## alpha-quartz SiO2 [P3221], Tc on Si's site, charge -1, spin 2, about C2 symmetry, nucleus: O with 2 Si at 1.60 to 1.62 Å, 3.54 Å from the atom with the most spin, mean of 2 alike
r2SCAN on HSE06 geometries results
quadrupole coupling eQVzz/h of ¹⁷O: -5.48 MHz
net spin on the atom (in its Voronoi cell): 0.004 electrons

## transfer of an acetylacetonate ligand from Rh(acac)(CO)* to the Rh(100) surface, leaving Rh(CO)*, acac: acetylacetonate
RPBE//rev-vdW-DF2 results
remark: this method puts whole depositions too far uphill
reaction energy (each species adsorbed separately): 0.32 eV